Computed values

GaNbO4 [P2/c] by r2SCAN => electron band mass 1.08 m0